At the r2SCAN level, Mo2GaC MAX phase (P63/mmc) (+2% biaxial strain in the (0001) plane) shows a unit-cell parameter a of 3.116 Å, a lattice constant c of 12.80 Å, a crystallographic density D_x of 8.446 g/cm^3, a mean nearest-neighbor separation of 2.279 Å, a shortest bond length from Ga to its first coordination sphere of 2.743 Å and a first-shell Ga bond distance (max.) of 3.116 Å. When unstrained Mo2GaC (MAX phase, P63/mmc) is measured, a = 3.01, c = 13.18 Å. When unstrained Mo2GaC (P63/mmc) is measured, the density is 8.79 g/cm³ (theoretical density from lattice parameters).
At the r2SCAN level, YSc4InN6 (P3m1) shows a unit-cell parameter a of 3.258 Å, a lattice constant c of 15.82 Å, a crystallographic density D_x of 5.339 g/cm^3 and a mean nearest-neighbor separation of 2.282 Å.
At the r2SCAN level, Ca2SF2 (P-3m1) shows a unit-cell parameter a of 3.916 Å, a lattice constant c of 6.498 Å, a crystallographic density D_x of 2.890 g/cm^3, a mean nearest-neighbor separation of 2.435 Å and a mean bond length at the S site for 6-fold coordination of 2.817 Å.
According to r2SCAN, SrZrPd2 (P4/mmm) has a unit-cell parameter a of 3.451 Å, a lattice constant c of 7.420 Å, a crystallographic density D_x of 7.359 g/cm^3, a mean nearest-neighbor separation of 2.955 Å, a shortest bond length from Zr to its first coordination sphere of 2.824 Å and a first-shell Zr bond distance (max.) of 2.824 Å.
At the HSE06 level, Ag2Zn2AlGaTe6 (P1) (at 1.5 GPa) shows a unit-cell parameter a of 7.547 Å, a unit-cell edge length b of 7.552 Å, a lattice constant c of 7.606 Å, a crystallographic density D_x of 5.696 g/cm^3, a mean nearest-neighbor separation of 2.623 Å and a shortest bond length from Al to its first coordination sphere of 2.558 Å.
At the HSE06 level, manganese(II) oxide (Cmc21) (-1% biaxial strain in the (001) plane) shows a unit-cell parameter a of 3.373 Å, a unit-cell edge length b of 5.669 Å, a lattice constant c of 5.469 Å, a crystallographic density D_x of 4.506 g/cm^3, a mean nearest-neighbor separation of 2.039 Å and a shortest bond length from Mn to its first coordination sphere of 2.039 Å. Experimentally, unstrained MnO (manganosite, cubic, Fm-3m) has a density of 5.37 g/cm³.
At the HSE06 level, ZnCdSn2P3As (P1) (+1% biaxial strain in the (001) plane) shows a unit-cell parameter a of 5.894 Å, a unit-cell edge length b of 5.915 Å, a lattice constant c of 7.085 Å, a crystallographic density D_x of 4.838 g/cm^3, a mean nearest-neighbor separation of 2.479 Å and a shortest bond length from Cd to its first coordination sphere of 2.568 Å.
According to r2SCAN, MgCd2Zn4O7 (R3m) has a unit-cell parameter a of 3.295 Å, a lattice constant c of 57.85 Å, a crystallographic density D_x of 5.704 g/cm^3 and a mean nearest-neighbor separation of 1.987 Å.